DFT results

Cu<sub>4</sub>KLa (P6/mmm) was studied in GGA-PBE, where its calculated density equals 5.07 g/cm³, its decomposition energy ΔE<sub>d</sub> (compound minus competing phases) equals 179 meV/atom, its cohesive energy of the solid equals 3.16 eV per atom and its electronic density of states at the Fermi level N(E<sub>F</sub>) equals 0.37 per eV per atom.